{"formula": "Nb2OsB2", "sg": "P4/mnc", "case": "structure optimized with r2SCAN", "xc": "HSE06 + Boltzmann transport with a constant relaxation time", "remark": "the same calculation in r2SCAN missed its lab check on Hall coefficients for a constant mean free path", "ordinary weak-field Hall coefficient at 295 K (negative if electron-like) (field along a) [×10⁻¹⁰ m³/C]": 4.83, "ordinary weak-field Hall coefficient at 295 K (negative if electron-like) (field along c) [×10⁻¹⁰ m³/C]": -7.41, "ordinary weak-field Hall coefficient at 295 K (negative if electron-like) (averaged over directions) [×10⁻¹⁰ m³/C]": 0.750}
{"formula": "1T-platinum ditelluride", "case": "structure optimized with r2SCAN", "xc": "r2SCAN + Boltzmann transport with a constant mean free path", "remark": "this method missed its lab check; without dispersion, so weakly bound layers or chains may lie too far apart", "ordinary weak-field Hall coefficient at 295 K (negative if electron-like) (field along a) [×10⁻¹⁰ m³/C]": -11.5, "ordinary weak-field Hall coefficient at 295 K (negative if electron-like) (field along c) [×10⁻¹⁰ m³/C]": -8.17, "ordinary weak-field Hall coefficient at 295 K (negative if electron-like) (averaged over directions) [×10⁻¹⁰ m³/C]": -10.4}
{"formula": "KNi2In9", "sg": "P6/mmm", "case": "structure optimized with r2SCAN", "xc": "HSE06 + Boltzmann transport with a constant relaxation time", "remark": "the same calculation in r2SCAN missed its lab check on Hall coefficients for a constant mean free path; a component's sign depends on the scattering that is assumed", "ordinary weak-field Hall coefficient at 295 K (negative if electron-like) (field along a) [×10⁻¹⁰ m³/C]": 4.13, "ordinary weak-field Hall coefficient at 295 K (negative if electron-like) (field along c) [×10⁻¹⁰ m³/C]": 5.27, "ordinary weak-field Hall coefficient at 295 K (negative if electron-like) (averaged over directions) [×10⁻¹⁰ m³/C]": 4.51}
{"formula": "ZrCu5", "sg": "F-43m", "case": "structure optimized with r2SCAN", "xc": "HSE06 + Boltzmann transport with a constant mean free path", "remark": "the same calculation in r2SCAN missed its lab check; the mean Hall coefficient's sign depends on the scattering that is assumed", "ordinary weak-field Hall coefficient at 295 K (negative if electron-like) [×10⁻¹⁰ m³/C]": -1.45}